Calculated properties

Q: What does PBE+D3(BJ) give for orthorhombic Bi₄O₄Cl₃Br (space group Amm2) ((001) in-plane biaxial strain of +1.5%)?
A: The maximum distance from Cl to its first-shell neighbors is 3.974 Å and the strain component in the direction normal to (001) is -2.238 %.

Q: What does DFT-PBE give for ZnGaS2Cl (space group P2/m) (at 4.5 GPa)?
A: The maximum distance from Cl to its first-shell neighbors is 2.592 Å and the volume strain εV is -9.243 %.